| crystal | space group | method | result |
|---|---|---|---|
| NbCo | P2₁/m, no. 11 | r2SCAN | V/N 14 A^3/atom |
| Pd₂CuAl₃ | P-3m1, no. 164 | r2SCAN | E_form -0.7 eV per atom |